{"compound": "InSiSe3", "space_group": "P-31m, trigonal", "system": "start: r²SCAN, carriers: electrons", "method": "G0W0@r²SCAN, with spin-orbit coupling where it matters, at 300 K", "electron DOS effective mass (G0W0) [m_0]": 0.14}
{"compound": "KNa3Ga4Se6", "space_group": "C2/m, monoclinic", "system": "start: r²SCAN, carriers: electrons", "method": "G0W0@r²SCAN, with spin-orbit coupling where it matters, at 300 K", "electron DOS effective mass (G0W0) [m_0]": 0.24}
{"compound": "Zn5In2Te8", "space_group": "I-4m2", "system": "start: r²SCAN, carriers: electrons", "method": "G0W0@r²SCAN, with spin-orbit coupling where it matters, at 300 K", "electron DOS effective mass (G0W0) [m_0]": 0.21}
{"compound": "BaSi6N8", "space_group": "Imm2, orthorhombic", "system": "start: r²SCAN, carriers: electrons", "method": "G0W0@r²SCAN, with spin-orbit coupling where it matters, at 300 K", "electron DOS effective mass (G0W0) [m_0]": 1.93}